Simulation summary

[rSCAN] 3R-copper indium oxide, niobium on the indium site, 1 in 7 (remark: doubtful: the moment doesn't fit the electron count, so bands are partly filled on this k-mesh): net spin moment of the cell = 0.894 μB, largest spin moment on one atom = 0.736 μB
[LDA (VWN)] rhombohedral H1 S2 Ta1 (#160) (remark: doubtful): electron effective mass = 0.40 electron masses
[hybrid DFT (HSE06)] rhombohedral Al1 Cu6(11-20) surface (#166), 5.2 Å film (remark: doubtful): work function = 4.16 eV
[DFT (r2SCAN)] orthorhombic Cu1 Ga1 O4 Si1 (#24), neutral missing oxygen atom (next to 1 Ga and 1 Si), 28-atom cell, from the pure elements: formation energy = 3.95 eV
[hybrid DFT (HSE06)] tetragonal silver tetrabromomercurate (#82): shear modulus (Hill average) = 4.01 GPa, Young's modulus (Hill average) = 10.53 GPa, elastic constant C11 = 12.70 GPa, elastic constant C12 = 9.40 GPa, elastic constant C13 = 7.24 GPa, elastic constant C33 = 11.39 GPa
[DFT (r2SCAN)] tetragonal Al1 Nb5 W4 (#123), neutral missing tungsten atom (14-fold site), 40-atom cell: density of states within about 0.4 eV of the Fermi level = 0.668 states/eV per atom
[PET-MAD-S 1.6 (machine-learned potential)] Ag5Se4 (I4/m), (001) surface, 8.6 Å film: surface energy = 0.21 J/m²
[SOGGA] rhombohedral Au19 Cu14 Pt2 (#148), far pair: density of states within about 0.4 eV of the Fermi level = 0.322 states/eV per atom
[DFT (r2SCAN)] monoclinic Cu9 Hf2 Sc1 (#12), palladium on the copper site (site 3 of 3), 1 in 27: lattice constant a = 8.560 Å, lattice constant b = 4.894 Å, lattice constant c = 8.601 Å, mean distance from the doped site to its 7 nearest neighbours = 2.545 Å, change in volume per atom = 0.745 %
[DFT (PBEsol)] Mg5Pt6In (Immm) (remark: without LO-TO splitting): highest zone-center phonon = 334 cm⁻¹
[DFT (PBEsol)] tetragonal Y1 Zn2 Zr1 (#123): volume = 19.7 Å³ per atom
[DFT (PBEsol)] triclinic Ge1 O8 Si2 Sn1 (#1): volume = 16.1 Å³ per atom
[DFT (LDA)] monoclinic Cd5 Hg1 S3 Te3 (#8) (remark: doubtful: it includes the strain energy of another functional's geometry): formation energy = -0.39 eV per atom
[DFT (r2SCAN)] LiMgFeO3 (C2), neutral Li vacancy, 36-atom cell: mean outward shift of the defect site's first shell of neighbours = 0.087 Å, largest shift of a host atom = 0.134 Å
[DFT (r2SCAN)] monoclinic C3 Si2 (#8), fluorine on the carbon site (site 6 of 6), 1 in 30: net spin moment of the cell = 1 μB, largest spin moment on one atom = 0.369 μB
[LDA+U] CsGdTe4 (P4/nbm): largest spin moment on one atom = 6.913 μB
[DFT (r2SCAN)] palladium selenite, neutral missing palladium atom in a sheet, 40-atom cell: electron affinity = 5.76 eV
[r2SCAN0] Ga4Se3S (C2/m), neutral Se-on-Ga antisite (site 4 of 4), 32-atom cell: calculated gap between filled and empty levels = 1.806 eV, net spin moment of the cell = 1 μB, largest spin moment on one atom = 0.388 μB
[DFT (PBEsol)] rhombohedral K1 O3 Ru1 (#166): volume = 14.1 Å³ per atom
[r2SCAN+rVV10] Zr3TiNi4In2Sb2 (C2) (remark: doubtful: it includes the strain energy of another functional's geometry): energy of mixing from Ti2Ni2InSb and Zr2Ni2InSb in the I-42d structure = 11.91 meV/atom
[EAM (force field)] rhombohedral Fe1 Ni3(11-20) surface (#166), 4.9 Å film: surface energy = 1.97 J/m²
[r2SCAN+rVV10] gamma-Sr2GeSe4, iodine on the selenium site (3-fold site), 1 in 16: net spin moment of the cell = 1 μB, largest spin moment on one atom = 0.225 μB
[SG4] Ba2Pd4Zn3Ga (P-4m2), neutral Ga interstitial, 30-atom cell: density of states within about 0.4 eV of the Fermi level = 0.464 states/eV per atom
[PBEsol+DMFT] monoclinic Cl6 Mg1 V2 (#12), sheet, 2 layers (remark: not the ground state): largest lasting moment of a d shell in the paramagnet = 2.970 μB, largest instantaneous moment of a d shell = 3.046 μB